Computed values

crystal	symmetry	system	method	remark	result
Pb2ScTaO6	P4/mmm	-	PW91	doubtful: it includes the strain energy of another functional's geometry	formation energy -2.45 eV/atom
NiSe (nickel(II) selenide)	P4_2/mmc	uniaxial strain ε = -3% along [001]	r2SCAN meta-GGA	-	lowest optical phonon at the zone centre (negative if imaginary) 128.8 cm⁻¹
SSeZn2	Cm	+1% equibiaxial strain in (100)	Stillinger-Weber (force field)	-	volume 21.7 Å³/atom
Cd2Zr	I4/mmm	-1.5% equibiaxial strain in (001)	revTPSS	-	computed band gap 0.00 eV